Simulation summary

| compound | symmetry | system | theory | electronic DOS in a window of about ±0.2 eV centered on the Fermi energy [states/eV per atom] | electron spin polarization in an energy window around E<sub>F</sub> [%] | maximum atom-resolved spin moment [μ_B] |
|---|---|---|---|---|---|---|
| CoAg<sub>2</sub>Al<sub>2</sub> intermetallic | I4mm, #107 | (110) facet, slab thickness = 14.6 Å | vdW-DF2 | 0.495 | -9.58 | 0.965 |